Simulation summary

We ran HSE06 on a regular Si-Si bond with added H and Cl near the interface of SiO2 on Si(001) (model 2) (1.9 Å deep in Si, measured from interface 1) (remark: one site in one model) and found that its net spin moment (charge state 0) is 0.00 μB.

We ran HSE06 on O_S point defect in unsupported puckered 2D GeS (remark: such sites, shapes and spins missed their lab check) and found that its net spin moment (charge +2) is 0.0 μB, its distance from the O atom to its nearest neighbour, Ge (charge +2) is 1.75 Å, its Bader charge of the O atom (charge +2) is -1.27 e, its net spin moment (charge 0) is 0.0 μB, its distance from the O atom to its nearest neighbour, Ge (charge 0) is 1.95 Å and its Bader charge of the O atom (charge 0) is -1.31 e.

We ran HSE06 on a near-interface carbon interstitial in SiO$_{2}$/4H-SiC(1-100) (0.2 Å into the 4H-SiC from interface 1, bonded to 1 C + 1 O at charge +2, bonded to 1 C + 1 O + 1 Si at charge -4) (remark: one site in one model; its depth differs with its charge) and found that its net spin moment (charge state -4) is 0.00 μB, its length of the C atom's shortest bond, to O (charge state -4) is 1.231 Å and its intrinsic atomic orbital (IAO) charge of the C atom (charge state -4) is 0.09 e.

When complex of one oxygen vacancy and 2 chlorine atoms near the a-SiO$_{2}$/a-InGaZnO$_{4}$ interface (at a depth of 0.8 Å in amorphous InGaZnO$_{4}$ from interface 1) is calculated with HSE06 (remark: one site in one model; its depth differs with its charge), the net spin moment (charge state +2) is 0.00 μB.

When a single W-for-Se substitution in a freestanding 2H-WSe$_{2}$ monolayer strained in plane to ε$_{xx}$ = ε$_{yy}$ = +2% is calculated with HSE06 (remark: such sites, shapes and spins missed their lab check), the net spin moment (charge +2) is 0.0 μB, the net spin moment (charge +1) is 1 μB, the net spin moment (charge 0) is 0.0 μB and the net spin moment (charge -1) is 1 μB.

When a threefold-coordinated Si atom (Si_3≡Si•) near the interface of HfO$_{2}$/SiO$_{2}$ on Si(001) (d = 0.6 Å into Si, interface 1: upper Si(001)/SiO$_{2}$) is calculated with HSE06 (remark: one site in one model), the net spin moment (charge state 0) is 1 μB, the length of the Si atom's shortest bond, to Si (charge state 0) is 2.348 Å, the intrinsic atomic orbital (IAO) charge of the Si atom (charge state 0) is -0.04 e and the largest Hirshfeld spin of one atom, on Si (charge state 0) is 0.59 μB.

We ran HSE06 on substitutional Cu on an Ga site with added H near the amorphous Al$_{2}$O$_{3}$/amorphous InGaZnO$_{4}$ interface (at a depth of 1.9 Å in amorphous InGaZnO$_{4}$ from interface 1) (remark: one site in one model; its depth differs with its charge) and found that its net spin moment (charge state +3) is 0.00 μB.

We ran HSE06 on the nitrogen-decorated oxygen vacancy close to the a-Al$_{2}$O$_{3}$/bixbyite-In$_{2}$O$_{3}$(001) interface (4.7 Å deep in bixbyite-phase In$_{2}$O$_{3}$, relative to interface 1) (remark: one site in one model) and found that its net spin moment (charge state -1) is 0.00 μB, its length of the N atom's shortest bond, to In (charge state -1) is 2.096 Å and its intrinsic atomic orbital (IAO) charge of the N atom (charge state -1) is -0.96 e.

When interstitial H near the interface of amorphous HfO2 on amorphous In3GaZn2O8 (3.6 Å into the amorphous In3GaZn2O8 from interface 2, bonded to 1 O at charge +1, bonded to 1 Ga + 1 In at charge -1) is calculated with HSE06 (remark: one site in one model; its depth differs with its charge), the net spin moment (charge state -1) is 0.00 μB, the length of the H atom's shortest bond, to Ga (charge state -1) is 1.644 Å and the intrinsic atomic orbital (IAO) charge of the H atom (charge state -1) is -0.20 e.

When complex of one oxygen vacancy and 2 hydrogen atoms near the a-HfO$_{2}$/a-SiO$_{2}$ interface (at a depth of 0.3 Å in amorphous HfO$_{2}$ from interface 1) is calculated with HSE06 (remark: one site in one model), the net spin moment (charge state +1) is 1 μB and the largest Hirshfeld spin of one atom, on Hf (charge state +1) is 0.29 μB.

We ran HSE06 on a Si dangling bond (backed by three N) with Sb in place of the Si near the interface of SiO2 on Si3N4 (2.0 Å into the amorphous Si3N4 from interface 1) (remark: one site in one model) and found that its net spin moment (charge state -1) is 1 μB, its length of the Sb atom's shortest bond, to N (charge state -1) is 2.011 Å, its intrinsic atomic orbital (IAO) charge of the Sb atom (charge state -1) is 1.21 e and its largest Hirshfeld spin of one atom, on Si (charge state -1) is 0.47 μB.

When an O vacancy near the interface of SiO$_{2}$ on the polar faces of GaN (Ga-face (0001) GaN/a-SiO$_{2}$ interface 1, site 3.6 Å into the SiO$_{2}$, bonded to 2 Si) is calculated with HSE06 (remark: one site in one model), the net spin moment (charge state +2) is 0.00 μB and the shortest distance across the vacancy, Si-Si (charge state +2) is 5.77 Å.

When an O vacancy with added 2 H near the interface of amorphous HfO2 on amorphous InGaZn4O7 (6.7 Å into the amorphous InGaZn4O7 from interface 1) is calculated with HSE06 (remark: one site in one model), the net spin moment (charge state +2) is 0.00 μB.

We ran HSE06 on F adatom on free-standing monolayer GaTe (remark: the same atoms are lower as another defect; such sites, shapes and spins missed their lab check) and found that its net spin moment (charge +1) is 0.0 μB, its distance from the F atom to its nearest neighbour, Ga (charge +1) is 1.76 Å, its height of the F atom above the sheet's outer atomic plane (charge +1) is 1.95 Å, its Bader charge of the F atom (charge +1) is -0.74 e, its net spin moment (charge 0) is 1 μB and its distance from the F atom to its nearest neighbour, Ga (charge 0) is 1.78 Å.

We ran HSE06+D3(BJ) on an O vacancy in the near-interface region of amorphous HfO$_{2}$ on a single WSe$_{2}$ layer (within a-HfO$_{2}$, 3.5 Å beyond interface 2, first shell of 4 Hf) (remark: one site in one model) and found that its net spin moment (charge state 0) is 0.00 μB and its shortest distance across the vacancy, Hf-Hf (charge state 0) is 3.07 Å.

When one P atom on free-standing pristine monolayer h-BN (at the transition state for passing through) is calculated with HSE06-D3(BJ) on r2SCAN+rVV10 geometries (remark: bonds of the sheet break open; the guest pulls one of the sheet's atoms from its place), the net spin moment is 1 μB and the computed gap between the filled and empty levels at Γ (in a periodic sheet of 72 atoms) is 1.77 eV.

We ran HSE06 on Hf interstitial inside the layer of free-standing monolayer 1T-HfS$_{2}$ (remark: the same atoms are lower as another defect; such sites, shapes and spins missed their lab check) and found that its net spin moment (charge +2) is 0.0 μB, its net spin moment (charge +1) is 1 μB and its net spin moment (charge 0) is 0.0 μB.

When a regular Si-Si bond near the interface of Si4O5N2 on Si(001) (0.1 Å into the amorphous Si4O5N2 from interface 2, at a site bonded to 1 N + 3 Si) is calculated with HSE06 (remark: one site in one model), the net spin moment (charge state 0) is 0.00 μB and the shortest distance across the vacancy, Si-Si (charge state 0) is 2.27 Å.

We ran HSE06 on interstitial hydrogen near the interface between amorphous ZrO$_{2}$ and the underlying amorphous SiO$_{2}$ (z = 0.8 Å into a-SiO$_{2}$ (z = 0 at interface 1), nearest bonded atoms 1 O at q = +1 and 1 Zr at q = -1) (remark: one site in one model; the H stays a proton, with its electrons on the stack's own atoms) and found that its net spin moment (charge state 0) is 1 μB, its length of the H atom's shortest bond, to O (charge state 0) is 0.972 Å, its intrinsic atomic orbital (IAO) charge of the H atom (charge state 0) is 0.39 e and its largest Hirshfeld spin of one atom, on Zr (charge state 0) is 0.41 μB.

When silicon atom replacing selenium in a free-standing InSe monolayer is calculated with HSE06 (remark: such sites, shapes and spins missed their lab check), the net spin moment (charge +2) is 0.0 μB, the distance from the Si atom to its nearest neighbour, In (charge +2) is 2.52 Å, the Bader charge of the Si atom (charge +2) is -0.44 e, the net spin moment (charge +1) is 1 μB, the distance from the Si atom to its nearest neighbour, In (charge +1) is 2.51 Å and the Bader charge of the Si atom (charge +1) is -0.43 e.

When near-interfacial V_O defect with one N atom added, a-HfO$_{2}$ on a-In$_{2}$O$_{3}$ (at a depth of 1.3 Å in amorphous In$_{2}$O$_{3}$ from interface 1) is calculated with HSE06 (remark: one site in one model), the net spin moment (charge state +1) is 0.00 μB, the length of the N atom's shortest bond, to O (charge state +1) is 1.53 Å and the intrinsic atomic orbital (IAO) charge of the N atom (charge state +1) is -0.60 e.

When substitutional O on the N site (O_N) in freestanding monolayer h-BN is calculated with HSE06 (remark: such sites, shapes and spins missed their lab check), the net spin moment (charge -1) is 0.0 μB, the distance from the O atom to its nearest neighbour, B (charge -1) is 1.48 Å and the Bader charge of the O atom (charge -1) is -1.94 e.

We ran HSE06 on an H interstitial defect near the Al$_{2}$O$_{3}$–Al$_{0.25}$Ga$_{0.75}$N(0001) interface (1.4 Å into the amorphous Al2O3 from interface 1, the Ga face, (0001), of Al0.25Ga0.75N against Al2O3, bonded to 1 H at charge +1, bonded to 1 Al + 1 Ga at charge -1) (remark: one site in one model; the defect moves or rebonds away from this site) and found that its net spin moment (charge state +1) is 0.00 μB, its length of the H atom's shortest bond, to H (charge state +1) is 0.755 Å and its intrinsic atomic orbital (IAO) charge of the H atom (charge state +1) is 0.05 e.

When a V_Ge center in the near-interface region of SiO$_{2}$-on-Si$_{0.75}$Ge$_{0.25}$(001) with Si$_{0.75}$Ge$_{0.25}$ strained in plane to Si (in the Si$_{0.75}$Ge$_{0.25}$, 6.3 Å away from interface 1, site bonded to 1 germanium and 3 silicon atoms) is calculated with HSE06 (remark: one site in one model), the net spin moment (charge state -2) is 0.00 μB and the shortest distance across the vacancy, Si-Si (charge state -2) is 2.68 Å.